First-principles data

monoclinic B8P2As2Bi3Sb (#6); r2SCAN; heat of formation: 0.37 eV atom⁻¹